{"compound": "PdSrTe", "space_group": "I41md", "method": "optB88-vdW", "remark": "doubtful: it includes the strain energy of another functional's geometry", "formation energy from the elements [eV per atom]": -1.10}
{"compound": "MoBaSbO6", "space_group": "P312", "method": "r2SCAN", "formation energy from the elements [eV per atom]": -2.20}
{"compound": "CoVZr", "space_group": "Imma", "method": "PET-OMat-S (machine-learned potential)", "formation energy from the elements [eV per atom]": -0.26}
{"compound": "β-Nb2C", "space_group": "P-31m", "method": "vdW-DF3-opt1", "remark": "doubtful: it includes the strain energy of another functional's geometry", "formation energy from the elements [eV per atom]": -0.56, "observed": "Nb2C (β): formation enthalpy -195 kJ/mol (298.15 K)"}
{"compound": "Cu4ZnCdO8", "space_group": "F-43m", "method": "LDA", "remark": "doubtful: it includes the strain energy of another functional's geometry", "formation energy from the elements [eV per atom]": -0.96}
{"compound": "Ag3PtPd4", "space_group": "Pm", "method": "HSE06", "remark": "doubtful: it includes the strain energy of another functional's geometry", "formation energy from the elements [eV per atom]": -0.08}
{"compound": "Sb3Te2Se2", "space_group": "C2/m", "method": "PBEsol", "formation energy from the elements [eV per atom]": -0.13}
{"compound": "Sn2PbS2Se", "space_group": "Cmc21", "method": "LDA", "remark": "doubtful: it includes the strain energy of another functional's geometry", "formation energy from the elements [eV per atom]": -0.47}
{"compound": "tetragonal scheelite VBiO4", "space_group": "I41/a", "method": "optB88-vdW", "remark": "doubtful: it includes the strain energy of another functional's geometry", "formation energy from the elements [eV per atom]": -2.23}
{"compound": "Cu4Hf3SiGe", "space_group": "P-6", "method": "r2SCAN", "formation energy from the elements [eV per atom]": -0.50}
{"compound": "Pt4Zn2CdAl", "space_group": "Amm2", "method": "r2SCAN+SOC", "remark": "doubtful: it includes the strain energy of another functional's geometry", "formation energy from the elements [eV per atom]": -0.61}
{"compound": "Mo2BC", "space_group": "Cmcm", "method": "PBEsol", "formation energy from the elements [eV per atom]": -0.35}